β-Si<sub>3</sub>N<sub>4</sub>(0001) covered with NH<sub>2</sub> (6.0 nm⁻²) and NH (6.0 nm⁻²), band of the C-C stretch of CH bonded to two C and Hf (mixed with the bend of CH bonded to two C and Hf; C-C stretch of CH3 bonded to C; the highest in wavenumber of 3 such; one mode per cell) at the reacting site after the step N-H* + Hf(MeCp)2Me(OMe) → N-Hf(MeCp)2(OMe)* + CH4, 1.5 nm² cell / DFT-PBEsol (remark: not checked against measurements; the product may have lower forms; rough, from few k-points) / infrared intensity (per cell, summed over both in-plane directions) 3.5 km/mol
InGaZnO<sub>4</sub> (amorphous, surface OH: 6.9 nm⁻²), band of the Ga-O stretch of O bonded to Ga and Si (mixed with the Si-O stretch of O bonded to Ga and Si; 2 modes per cell) at the reacting site after the step O-H* + O-SiH2(NEt2)* → (O)2SiH2* + HNEt2 (earlier: SiH2(NEt2)2 binds at O-H and loses NEt2 as HNEt2), 1.2 nm² cell / DFT-PBEsol (remark: not checked against measurements; one small patch, and a learned potential made the glass; the product may have lower forms) / infrared intensity (per cell, field normal to the surface) 15 km/mol